hafnium(IV) telluride in P3̄m1, two-dimensional structure, 1 layer | SCAN | density of states N(E) averaged over approximately EF ± 0.2 eV: 0.253 states/eV per atom